Within r²SCAN, Mo4WTa (Cmmm, orthorhombic) is found to have an E_f of -0.10 eV atom⁻¹.
Within r²SCAN, NbTi4N2 (R-3m, rhombohedral) is found to have a Drude plasma energy ħΩ_p of 3.18 eV, a root-mean-square Fermi velocity of 3.13 ×10⁵ m/s, a bulk resistivity × electron mean free path of 17.2 ×10⁻¹⁶ Ω m², a minimum unscreened plasma frequency of 1.77 eV, a highest plasma frequency ωp in any direction of 3.68 eV and a ρλ product along the best axis of 13.3 ×10⁻¹⁶ Ω m².
AgRb2PS4 (P-1, triclinic) was studied in r²SCAN+rVV10, where its energy separation ΔE to the next valence band equals 0.04 eV.
Within r²SCAN, Au3AgSr2 (Cm, monoclinic) is found to have a principal component of the electric field gradient at the silver site of 6.92 ×10²¹ V/m² and an EFG asymmetry (Ag) of 0.20.